{"compound": "α-quartz silica", "space_group": "P3221, No. 154", "system": "defect pair of a N atom occupying an O lattice site and the Li interstitial (N_O–Li_i), net magnetization 1 μB (q = -1), 0 μB (q = -2), metastable geometry for q = -1", "method": "r²SCAN", "remark": "one charge is never the lowest (negative U); the pair isn't bound at some charges; this method missed its lab check", "transition level above valence band (-1/-2) [eV]": 6.04, "transition level below conduction band (-1/-2) [eV]": 0.57}
{"compound": "ferroelectric orthorhombic hafnia", "system": "defect pair of a F atom occupying an O lattice site and a Zr atom occupying a Hf lattice site (F_O–Zr_Hf), lowest formation energy configuration for each q", "method": "r²SCAN", "remark": "not checked against measurements", "transition level above valence band (+1/0) [eV]": 4.49, "pressure coefficient of the transition level's height above the valence band (+1/0) [meV/GPa]": 15, "pressure coefficient of the transition level's depth below the conduction band (+1/0) [meV/GPa]": -4}
{"compound": "zincblende zinc sulphide", "space_group": "F-43m, No. 216", "system": "N interstitial (N_i)", "method": "G0W0@r2SCAN + r2SCAN relaxation energies", "remark": "a lower state may be missing; the host's gap may be too narrow; not converged with the cell's size; not checked against measurements", "transition level above valence band (0/-1) [eV]": 2.73}
{"compound": "ordered In0.5Al0.5P", "space_group": "P-4m2, No. 115", "system": "Bi atom occupying an In lattice site (Bi_In)", "method": "HSE06", "remark": "spin-orbit coupling matters here, and is left out", "transition level above valence band (+2/+1) [eV]": 0.45, "transition level below conduction band (+2/+1) [eV]": 1.81, "transition level above valence band (+1/0) [eV]": 0.95, "transition level below conduction band (+1/0) [eV]": 1.31}
{"compound": "ordered In0.25Al0.75As", "space_group": "P-43m, No. 215", "system": "Li interstitial (Li_i), chemically ordered alloy", "method": "r2SCAN with HSE06 band edges + a hydrogenic model with r2SCAN's band mass", "remark": "a lower state may be missing", "transition level above valence band (+1/0) [eV]": 2.10, "transition level below conduction band (+1/0) [eV]": 0.05}
{"compound": "anatase titanium dioxide", "system": "Al atom occupying a Ti lattice site (Al_Ti), total spin moment of 1 μB in the 0 charge state and 0 μB in the -1 charge state", "method": "HSE06", "remark": "the same atoms are lower as another defect; the host itself traps this carrier about as well", "transition level above valence band (0/-1) [eV]": 0.77, "transition level below conduction band (0/-1) [eV]": 2.90}
{"compound": "silicon carbodiimide nitride", "space_group": "Aea2, No. 41", "system": "Mo atom occupying a C lattice site (Mo_C)", "method": "r2SCAN with HSE06 band edges", "remark": "less sure for a partly filled d or f shell; a charge may not be stable; an unsure finite-size correction; the carriers may be the host's own; the host's gap may be too narrow", "transition level above valence band (-3/-4) [eV]": 5.71, "transition level below conduction band (-3/-4) [eV]": 0.07}
{"compound": "magnesium oxide", "system": "defect pair of a Ga atom occupying a Mg lattice site and a Na atom occupying a Mg lattice site (Ga_Mg–Na_Mg), lowest formation energy configuration for each q", "method": "r²SCAN", "remark": "the pair may not be bound; not checked against measurements", "transition level above valence band (0/-2) [eV]": 5.27, "pressure coefficient of the transition level's height above the valence band (0/-2) [meV/GPa]": 55, "pressure coefficient of the transition level's depth below the conduction band (0/-2) [meV/GPa]": 6}
{"compound": "quartz-type germania", "system": "N atom occupying an O lattice site (N_O), net magnetization 1 μB (q = +2), 2 μB (q = +1), metastable geometry for q = +1", "method": "HISS", "remark": "it has rearranged away from the named sites; the same atoms are lower as another defect; this method missed its lab check", "transition level above valence band (+2/+1) [eV]": 3.32, "transition level below conduction band (+2/+1) [eV]": 3.59}
{"compound": "cristobalite-like GeSe2", "space_group": "I-42d", "system": "Mn on Ge's site", "method": "HSE06", "remark": "less sure for a partly filled d or f shell; the host's gap may be too narrow; this method missed its lab check", "transition level above valence band (0/-1) [eV]": 0.55, "transition level below conduction band (0/-1) [eV]": 1.90, "transition level above valence band (-1/-2) [eV]": 1.31, "transition level below conduction band (-1/-2) [eV]": 1.13}
{"compound": "alpha-Al2O3", "space_group": "R-3c", "system": "F on O's site, net spin 0 μB at charge +1 and 1 μB at charge 0", "method": "HSE06", "remark": "one charge is never the lowest (negative U)", "transition level above valence band (+1/0) [eV]": 8.05, "transition level below conduction band (+1/0) [eV]": 0.06}
{"compound": "cadmium telluride", "system": "Br atom occupying a Te lattice site (Br_Te)", "measured": "CdTe (F-43m): defect level below the conduction band 25 meV, or 0.025 eV (for Br, donor, Br on Te site, halogen-compensated semi-insulating, transient EBC drift mobility)", "method": "HSE06 + a hydrogenic model with r2SCAN's band mass", "remark": "spin-orbit coupling matters here, and is left out; this method missed its lab check", "transition level above valence band (+1/0) [eV]": 1.56, "transition level below conduction band (+1/0) [eV]": 0.01}